{"formula": "SiGe", "sg": "Pmma", "xc": "PBEsol", "volume per atom [Å³ per atom]": 21}